DFT results

r2SCAN gives a neutral vacant Zn site (VZn) (site 3 of 3) in Cd4Zn3Te7 (Imm2, #44) (supercell of 28 atoms) (remark: doubtful) a total spin moment ms of the cell of 0.292 Bohr magnetons and a maximum spin magnetic moment on a single atom of 0.064 Bohr magnetons.
optPBE-vdW gives a neutral In vacancy (site 2 of 3) in Sc2In3Ga3N8 (Cm) (32-atom cell) a total spin moment ms of the cell of 3.001 Bohr magnetons and a maximum spin magnetic moment on a single atom of 0.540 Bohr magnetons.
r2SCAN+rVV10 gives Cr substituting for Cu in stannite Cu2HgSnSe4 (I-42m) (1 in 8) (remark: doubtful: the moment doesn't fit the electron count, so bands are partly filled on this k-mesh) a total spin moment ms of the cell of 4.63 Bohr magnetons and a maximum spin magnetic moment on a single atom of 3.842 Bohr magnetons.
r2SCAN+D3(BJ) predicts that a neutral vacant Br site (VBr) (1-fold site) in NbOBr3 (niobium(V) oxybromide) (P-42_1m, #113) (supercell of 40 atoms) has a total spin moment ms of the cell of 1 Bohr magnetons and a maximum spin magnetic moment on a single atom of 0.248 Bohr magnetons.
PBEsol predicts that Ta substituting for La in LiLa2FeO6 (R-3) (1 in 8) (remark: not the ground state) has a total spin moment ms of the cell of 10 Bohr magnetons and a maximum spin magnetic moment on a single atom of 1.920 Bohr magnetons.
r2SCAN+D3(BJ) predicts that Te replacing I (TeI) (next to 2 In, 1 Na and 3 Rb) in Rb2NaInI4 (P2/m, #10) (substitution level 1/16) has a total spin moment ms of the cell of 1 Bohr magnetons and a maximum spin magnetic moment on a single atom of 0.257 Bohr magnetons.
BLYP+D3 predicts that P replacing O (PO) (next to 1 Zn) in Sr2ZnO3 (Immm, #71) (substitution level 1/15) has a total spin moment ms of the cell of 1 Bohr magnetons and a maximum spin magnetic moment on a single atom of 0.550 Bohr magnetons.
r2SCAN predicts that P replacing Se (PSe) (site 1 of 2) in Pb2SeTe (P4/mmm, #123) (substitution level 1/6) (remark: doubtful) has a total spin moment ms of the cell of 0.437 Bohr magnetons and a maximum spin magnetic moment on a single atom of 0.164 Bohr magnetons.
PBEsol gives As replacing Se (AsSe) (next to 4 Cd) in BeCd4Se5 (I-4, #82) (substitution level 1/15) (remark: doubtful: the moment doesn't fit the electron count, so bands are partly filled on this k-mesh) a total spin moment ms of the cell of 0.776 Bohr magnetons and a maximum spin magnetic moment on a single atom of 0.172 Bohr magnetons.
vdW-DF2 gives Ti replacing Cr (TiCr) in MgCr2Te4 (I4_1/amd, #141) (substitution level 1/8) (remark: doubtful: the moment doesn't fit the electron count, so bands are partly filled on this k-mesh) a total spin moment ms of the cell of 21.9 Bohr magnetons and a maximum spin magnetic moment on a single atom of 2.973 Bohr magnetons.
r2SCAN gives Ga substituting for Fe in Na2FeSe2 (Ibam) (1 in 6) (remark: not the ground state) a total spin moment ms of the cell of 19 Bohr magnetons and a maximum spin magnetic moment on a single atom of 3.377 Bohr magnetons.
r2SCAN predicts that vanadium replacing Zr in Na2ZrTeO6 (R-3, #148) (substitution level 1/4) has a total spin moment ms of the cell of 1 Bohr magnetons and a maximum spin magnetic moment on a single atom of 1.040 Bohr magnetons.
r2SCAN+rVV10 predicts that Bi replacing Ca (BiCa) in CaMnF5 (C2/c, #15) (substitution level 1/4) (remark: not the ground state) has a total spin moment ms of the cell of 17 Bohr magnetons and a maximum spin magnetic moment on a single atom of 3.680 Bohr magnetons.
r2SCAN predicts that Ti replacing Ru (TiRu) (site 1 of 3) in tetragonal Ru2Ge3 (substitution level 1/16) has a total spin moment ms of the cell of 2.011 Bohr magnetons and a maximum spin magnetic moment on a single atom of 0.721 Bohr magnetons.
rVV10 gives Ir replacing Ti (IrTi) in TiS3 (titanium trisulfide) (P2_1/m, #11) (substitution level 1/8) a total spin moment ms of the cell of 1 Bohr magnetons and a maximum spin magnetic moment on a single atom of 0.247 Bohr magnetons.
r2SCAN+SOC gives Fe replacing Mo (FeMo) (next to 4 Mo and 4 W) in WMo3 (Fm-3m, #225) (16.7% Fe substitution) (remark: doubtful: the moment doesn't fit the electron count, so bands are partly filled on this k-mesh) a total spin moment ms of the cell of 2.377 Bohr magnetons, a maximum spin magnetic moment on a single atom of 2.647 Bohr magnetons and a largest single-atom μ_orb (magnitude) of 0.104 Bohr magnetons.
LDA gives a neutral vacant Br site (VBr) (site 2 of 2) in Ga2PbBr6 (R3, #146) (supercell of 36 atoms) a total spin moment ms of the cell of 1 Bohr magnetons and a maximum spin magnetic moment on a single atom of 0.404 Bohr magnetons.
SCAN+rVV10 gives a neutral H vacancy in Rb2MgFeH6 (P-3m1) (60-atom cell) a total spin moment ms of the cell of 1 Bohr magnetons and a maximum spin magnetic moment on a single atom of 1.343 Bohr magnetons.
r2SCAN+rVV10 predicts that Fe substituting for Pb in tetragonal PbTiO3 (P4mm) (1 in 8) (remark: doubtful: the cell isn't fully relaxed) has a total spin moment ms of the cell of 4 Bohr magnetons and a maximum spin magnetic moment on a single atom of 3.497 Bohr magnetons.
HSE06 predicts that a neutral vacant Ge site (VGe) (site 1 of 4) in SiGe (R3, #146) (supercell of 48 atoms) (remark: doubtful) has a total spin moment ms of the cell of 0.000 Bohr magnetons and a maximum spin magnetic moment on a single atom of 0.000 Bohr magnetons.
PBEsol predicts that Ru substituting for Y in Y2C3N6 (C2/m) (1 in 6) has a total spin moment ms of the cell of 1 Bohr magnetons and a maximum spin magnetic moment on a single atom of 0.595 Bohr magnetons.
rev-vdW-DF2 gives Cd replacing Ga (CdGa) in AgGaP2Se6 (P-31c, #163) (substitution level 1/4) a total spin moment ms of the cell of 0.934 Bohr magnetons and a maximum spin magnetic moment on a single atom of 0.119 Bohr magnetons.
SOGGA gives Ni replacing Ge (NiGe) in β-germanium(IV) nitride (substitution level 1/18) a total spin moment ms of the cell of 3.936 Bohr magnetons and a maximum spin magnetic moment on a single atom of 1.718 Bohr magnetons.
PBEsol gives Bi replacing Te (BiTe) in Zn3GeTe2F6 (C2, #5) (12.5% Bi substitution) (remark: doubtful: the moment doesn't fit the electron count, so bands are partly filled on this k-mesh) a total spin moment ms of the cell of 0.778 Bohr magnetons and a maximum spin magnetic moment on a single atom of 0.193 Bohr magnetons.